Computed values

Q: What does r2SCAN give for YPt2Ge3 (C2/m)?
A: The EFG tensor eigenvalue Vzz for Y is 7.25 ×10²¹ V/m² and the electric field gradient asymmetry η at the yttrium nucleus is 0.43.

Task: estimate the r2SCAN result for Lu5Si3B (P63/mcm).
Answer: EFG tensor eigenvalue Vzz for Si 3.32 ×10²¹ V/m², electric field gradient asymmetry η at the silicon nucleus 0.31, EFG tensor eigenvalue Vzz for B 0.63 ×10²¹ V/m², electric field gradient asymmetry η at the boron nucleus 0.00, magnitude of CQ(B) 0.618 MHz and highest NQR transition frequency for B 0.309 MHz

Q: What does r2SCAN+U give for FeInGaO4 (Imma)?
A: The EFG tensor eigenvalue Vzz for Fe is -17.6 ×10²¹ V/m², the electric field gradient asymmetry η at the iron nucleus is 0.54, the EFG tensor eigenvalue Vzz for In is -2.55 ×10²¹ V/m², the electric field gradient asymmetry η at the indium nucleus is 0.83, the magnitude of CQ(In) is 47.6 MHz and the highest NQR transition frequency for In is 7.47 MHz.

Q: What does r2SCAN+rVV10 give for NaTlZrCl6 (P-31c)?
A: The EFG tensor eigenvalue Vzz for Zr is -0.60 ×10²¹ V/m², the electric field gradient asymmetry η at the zirconium nucleus is 0.00, the magnitude of CQ(Zr) is 2.57 MHz, the highest NQR transition frequency for Zr is 0.770 MHz, the EFG tensor eigenvalue Vzz for Cl is 6.06 ×10²¹ V/m² and the electric field gradient asymmetry η at the chlorine nucleus is 0.29.